Calculated properties

Task: estimate the r2SCAN+rVV10 result for the reaction O-Si(NCO)3* + H2O → O-Si(NCO)2(OH)* + HNCO (co-reactant's ligand exchange; following O-H* + Si(NCO)4 → O-Si(NCO)3* + HNCO; the grafted Si is bonded to one O of the surface) on α-cristobalite SiO2(101) surface with 4.9 single silanol groups/nm² (1.63 nm² supercell).
Answer: product bond length r(Si–O) for the newly formed bond 1.62 Å and product bond length r(H–O) for the newly formed bond 0.97 Å

Q: What does r2SCAN+rVV10 give for the reaction O-H* + Si2Cl6 → O-Si(SiCl3)Cl2* + HCl (first ligand exchange; SiCl3 = trichlorosilyl) on GaN(0001) with OH on 75% and H2O on 25% of the top-layer Ga atoms (1.05 nm² surface cell) (remark: the polar slab has an unscreened field)?
A: The product-state bond length of the newly formed Si–O bond is 1.58 Å.